CuAu-I ordered InGaAs2 in P-4m2, Zn on Ga's site next to a vacancy of As, In and Ga in alternate (001) planes (the real alloy is mostly random), charge +2
functional: r²SCAN
remark: such values missed their lab check; one k-point can split like atoms by about 0.3 eV
initial-state As 3d core-level shift (CLS) in binding energy vs. pristine bulk, mean over 2 atoms 2.9 Å from the defect centre: 0.18 eV
As 3d binding energy shift relative to defect-free bulk in the initial-state approximation (single atom 3.1 Å from the defect centre): 0.11 eV
mean As 3d BE shift vs. defect-free bulk in the initial-state approximation (2 atoms 4.4 Å from the defect centre, lower-valued of 2 groups at this distance): 0.56 eV
arsenic 3d initial-state chemical shift in binding energy, referenced to the perfect lattice and averaged over the 2 atoms in the higher-valued of 2 distinct sets lying 4.4 Å from the centre of the defect: 0.61 eV
initial-state As 3d core-level shift (CLS) in binding energy vs. pristine bulk, mean over 2 atoms 5.7 Å from the defect centre: 0.56 eV

GaAs, copper-for-gallium substitution paired with a vacancy on the arsenic sublattice (Cu_Ga–V_As), charge -1
functional: r²SCAN
remark: such values missed their lab check; one k-point can split like atoms by about 0.3 eV
initial-state As 3d core-level shift (CLS) in binding energy vs. pristine bulk, mean over 3 atoms 2.9 Å from the defect centre: -0.71 eV
initial-state As 3d core-level shift (CLS) in binding energy vs. pristine bulk, mean over 2 atoms 4.0 Å from the defect centre: -0.16 eV
initial-state As 3d core-level shift (CLS) in binding energy vs. pristine bulk, mean over 2 atoms 4.2 Å from the defect centre: -0.28 eV
initial-state As 3d core-level shift (CLS) in binding energy vs. pristine bulk, mean over 2 atoms 5.1 Å from the defect centre: -0.23 eV